YbPd2Si (010) (Pnma, no. 62), film 10.3 angstroms in thickness by HISS => work function 3.69 eV
YMnGe, (001) surface slab, slab thickness of about 14 Å, surface indexed in the ordered cell by DFT-HSE06 => density of states within about 0.2 eV of the Fermi level 0.251 states/eV per atom, spin polarisation near the Fermi level -44.14 %, largest spin moment on one atom 3.897 μB
Mg2C3 (Pnnm) by DFT-HSE06 => shear modulus (Hill average) 49.74 GPa, Young's modulus (Hill average) 127.2 GPa, Poisson's ratio (Hill average) 0.279, longitudinal speed of sound in a polycrystal 8.499 km/s, transverse speed of sound in a polycrystal 4.709 km/s, elastic Debye temperature 672.4 K
LiFeSn2O6 (C2/c), Ru substituting for Fe, 1 in 4 by DFT-r2SCAN (remark: not the ground state) => substitution energy 2.37 eV
Y4ZnAl3 (110) (P4/mmm, no. 123), film 7.5 angstroms in thickness by DFT-HSE06 => work function 3.70 eV
MgSc2Au2 (100) (P4/mbm, no. 127), film 11.5 angstroms in thickness by DFT-HSE06 (remark: doubtful: it includes the strain energy of another functional's geometry) => surface energy 1.50 J/m²
VW7 (P4/mmm, no. 123) by optB88-vdW => density of states within about 0.4 eV of the Fermi level 0.440 states/eV per atom
SnAu2F8, sheet by DFT-r2SCAN => ionization potential 9.28 eV
Cs4BeP2 (R-3m), (11-20) surface, 14.9 Å film by DFT-r2SCAN => surface energy 0.27 J/m²
Ba2Ir3O8 (C2/m, no. 12), Vac_O[0] defect (site 2 of 3), 26-atom supercell, elemental reference states by DFT-PBEsol => formation energy 3.02 eV
Ca2Al2O5 (Ima2), Cd substituting for Al (4-fold site), 1 in 8 by DFT (LDA) (remark: doubtful: the moment doesn't fit the electron count, so bands are partly filled on this k-mesh) => calculated widest gap near the Fermi level 3.139 eV, calculated gap between filled and empty levels 0.000 eV
Sc3In3AlN7 (R3m, no. 160), Y_Sc defect (site 1 of 3), 1 in every 9 substituted by vdW-DF3-opt2 (remark: doubtful: it includes the strain energy of another functional's geometry) => substitution energy 0.81 eV
WCr4Al (F-43m, no. 216), He_i[0] defect, 24-atom supercell, elemental reference states by SCAN+rVV10 (remark: doubtful: it includes the strain energy of another functional's geometry) => formation energy 4.99 eV
Ga5As3Te3 (Pmm2) by DFT-HSE06 => density of states within about 0.4 eV of the Fermi level 0.015 states/eV per atom
CsRh2As2 (I4/mmm, no. 139) by DFT-PBEsol => formation energy -0.61 eV per atom
ordered HfS1.5Se0.5 (Pm, no. 6), Hf_i[0] defect, 24-atom host supercell by TASK => calculated widest gap near the Fermi level 1.147 eV, calculated gap between filled and empty levels 0.000 eV
Ta2Co2AlSb (I-42d, no. 122) by SevenNet-l3i5 (machine-learned potential) => bulk modulus 151 GPa
Ti3VSi8 (C2, no. 5), Bi_Si defect (site 5 of 6), 1 in every 24 substituted by DFT-r2SCAN => lattice constant a 3.520 Å, lattice constant b 13.60 Å, lattice constant c 7.168 Å, mean distance from the doped site to its 8 nearest neighbours 2.757 Å, change in volume per atom 3.562 %
Sc3C2Sb (P63/mmc, no. 194), Sb_Sc[0] defect (3-fold site), 36-atom host supercell by DFT-r2SCAN => mean outward shift of the defect site's first shell of neighbours 0.039 Å, largest shift of a host atom 0.279 Å
Ta7Mo (C2/m, no. 12), Nb_Ta defect (next to 8 Ta), 1 in every 28 substituted by DFT-PBEsol => substitution energy -0.01 eV
ZrPtGa2 (Pnma), (001) surface, 19.7 Å film by DFT-HSE06 (remark: doubtful: it includes the strain energy of another functional's geometry) => surface energy 2.01 J/m²
HfTiTa2Ge2 (100) (I4mm, no. 107), film 5.7 angstroms in thickness by DFT-PBEsol => surface energy 2.46 J/m²
CuGeSiP3 (Cm, no. 8) by PET-OMAD-S (machine-learned potential) => lowest optical phonon at the zone centre (negative if imaginary) 88.64 cm⁻¹
ZrCoSi (010) (P21/m, no. 11), film 5.7 angstroms in thickness by DFT-r2SCAN => surface energy 2.56 J/m²
ordered GaTe0.25S0.75 (P3m1, no. 156), Te_S[0] defect (site 1 of 3), 32-atom host supercell by BEEF-vdW => calculated gap between filled and empty levels 0.192 eV
Cs2MnBr6, (111) surface slab, slab thickness of about 12 Å, indexed in the ordered cell, Cs atoms nearest the surface replaced with Tl by N12-SX => ionization potential 7.18 eV
CaCdCu4O6 (Pmm2, no. 25) by OFR2 => density of states within about 0.4 eV of the Fermi level 0.290 states/eV per atom
AgNi5Se8 (I-4m2, no. 119) by DFT-PBEsol => density of states within about 0.4 eV of the Fermi level 0.633 states/eV per atom
Ta4Nb2TiC7 (Cm, no. 8), Vac_Nb[0] defect (site 1 of 2), 42-atom host supercell by optB88-vdW => density of states within about 0.4 eV of the Fermi level 0.292 states/eV per atom
GdRuO4 (P21/c), (001) surface, 10.8 Å film by SevenNet-l3i5 (machine-learned potential) (remark: not the ground state) => surface energy 0.85 J/m²
SiGeN4 (P21/c) by RPA@r2SCAN => energy of mixing from SiN2 and GeN2 in the Pa-3 structure 14.63 meV/atom
Sr2Pd3ZnSi4 (C222, no. 21), Ni_Pd defect (4-fold site), 1 in every 9 substituted by DFT-r2SCAN => density of states within about 0.4 eV of the Fermi level 0.392 states/eV per atom